| crystal | symmetry | system | functional | γ_surf [J/m²] |
|---|---|---|---|---|
| Sr4SnTeSe | I212121 | (010) surface | r2SCAN+rVV10 | 0.65 |
| Sc2ZrWRu4 | R-3m, #166 | (11-20) facet | r2SCAN | 2.38 |
| Hf8N | P2/m, #10 | (10-1) facet | r2SCAN | 2.00 |
| K3Bi2(AsO4)3 | C2/c, #15 | (110) facet | r2SCAN | 0.48 |